Crystal  Space group  Case  Method  Result  measured
Ge2Ti3  P4/mbm  no spin  r²SCAN  ρ 6.00 g/cm³; atomization energy per atom 5.06 eV/atom; DOS(EF) 0.774 per eV per atom  -
D022 Al3Zr  -  -  r²SCAN  ρ 4.10 g/cm³; atomization energy per atom 4.61 eV/atom; DOS(EF) 0.313 per eV per atom  Al3Zr (tetragonal, I4/mmm): density 4.1 g/cm³
Ge5SbTe7  Cm  -  r2SCAN+rVV10  ρ 6.27 g/cm³; decomposition energy (negative if stable) 59 meV atom⁻¹; atomization energy per atom 3.15 eV/atom; DOS(EF) 0.41 per eV per atom  -
Al31N32Tl  P-43m  -  r²SCAN  ρ 3.64 g/cm³; decomposition energy (negative if stable) 65 meV atom⁻¹; atomization energy per atom 5.68 eV/atom  -
Al16CrO32Sn7  Cm  -  r²SCAN  ρ 3.93 g/cm³; decomposition energy (negative if stable) 119 meV atom⁻¹; atomization energy per atom 5.80 eV/atom  -
Er4SiTe3  Cmmm  -  r²SCAN  ρ 8.17 g/cm³; decomposition energy (negative if stable) 7 meV atom⁻¹; DOS(EF) 0.38 per eV per atom  -
beta-As2Te3  R-3m  -  r2SCAN+D4  ρ 6.20 g/cm³; decomposition energy (negative if stable) 19 meV atom⁻¹  As2Te3 (monoclinic, C2/m): density 6 g/cm³ (single crystal, 293 K)
AlAs4In3  P-43m  -  r2SCAN+rVV10  ρ 5.23 g/cm³; decomposition energy (negative if stable) 8 meV atom⁻¹; atomization energy per atom 3.40 eV/atom  -
Ba4Cu6NiO15Y2  Cmmm  -  r²SCAN  ρ 6.25 g/cm³; decomposition energy (negative if stable) 18 meV atom⁻¹; atomization energy per atom 5.10 eV/atom; DOS(EF) 0.12 per eV per atom  -
Pd13Si2  P-1  -  r²SCAN  ρ 10.84 g/cm³; decomposition energy (negative if stable) 33 meV atom⁻¹; atomization energy per atom 4.47 eV/atom; DOS(EF) 0.53 per eV per atom  -
TaTe6Zr2  C2/m  -  r2SCAN+rVV10  ρ 7.01 g/cm³; decomposition energy (negative if stable) 30 meV atom⁻¹; atomization energy per atom 4.70 eV/atom; DOS(EF) 0.40 per eV per atom  -
Ir2Ru  Immm  -  r²SCAN  ρ 19.25 g/cm³; decomposition energy (negative if stable) 7 meV atom⁻¹; atomization energy per atom 6.89 eV/atom; DOS(EF) 0.88 per eV per atom  -
CuAuS  Cmme  -  r²SCAN  ρ 7.35 g/cm³; decomposition energy (negative if stable) 73 meV atom⁻¹; atomization energy per atom 3.55 eV/atom  -
Ta5W3  P4/mmm  -  r²SCAN  ρ 17.68 g/cm³; decomposition energy (negative if stable) 2 meV atom⁻¹; atomization energy per atom 8.01 eV/atom; DOS(EF) 0.86 per eV per atom  -
beta-CrO4P  -  -  r2SCAN+U+rVV10  ρ 3.99 g/cm³; decomposition energy (negative if stable) -46 meV atom⁻¹  -
Hf4N5Nb  R-3m  -  r²SCAN  ρ 12.55 g/cm³; decomposition energy (negative if stable) 171 meV atom⁻¹; atomization energy per atom 7.21 eV/atom; DOS(EF) 0.32 per eV per atom  -
Ga2Se5  C2/c  no spin  r2SCAN+rVV10  ρ 5.06 g/cm³; atomization energy per atom 3.27 eV/atom  -
B3W2  Imm2  -  r²SCAN  ρ 13.70 g/cm³; decomposition energy (negative if stable) 73 meV atom⁻¹; atomization energy per atom 7.20 eV/atom; DOS(EF) 0.25 per eV per atom  -
La11V4O26  P-1  -  r²SCAN  ρ 5.43 g/cm³; decomposition energy (negative if stable) -6 meV atom⁻¹; atomization energy per atom 6.77 eV/atom; DOS(EF) 0.22 per eV per atom  -
As2CuSmZn  P3m1  -  r²SCAN  ρ 7.12 g/cm³; decomposition energy (negative if stable) -2 meV atom⁻¹  -
Mn11Si8  Pnma  -  r²SCAN  ρ 5.80 g/cm³; decomposition energy (negative if stable) 26 meV atom⁻¹; atomization energy per atom 4.17 eV/atom; DOS(EF) 0.40 per eV per atom  -
AlGaSb2  R3m  -  r²SCAN  ρ 4.84 g/cm³; decomposition energy (negative if stable) 2 meV atom⁻¹; atomization energy per atom 3.12 eV/atom  -
N8Pr7U  Fm-3m  -  r2SCAN+rVV10  ρ 8.15 g/cm³; decomposition energy (negative if stable) 23 meV atom⁻¹; DOS(EF) 0.28 per eV per atom  -
K3NaO8W2  C2/c  -  r2SCAN+rVV10  ρ 4.56 g/cm³; decomposition energy (negative if stable) 4 meV atom⁻¹; atomization energy per atom 5.48 eV/atom  -